Simulation summary

An inhibitor layer of (dimethylamino)trimethylsilane (bound by SiMe3(NMe2) → SiC3H9* + C2H6N*, opening a bond of the surface) on amorphous SiO2 with 4.1 F per nm² (1.45 nm² cell) was studied in optB88-vdW//r2SCAN+rVV10 (remark: r2SCAN+rVV10 missed its lab check on layers' densities and losses; one more molecule would fit; one patch of a glass that a learned potential made; sensitive to the site; the slab has a lower form; this layer may not form), where its areal density at saturation (limit: no sites left, or further molecules bound more than 1.5 eV less strongly than the first) equals 0.7 molecules per nm².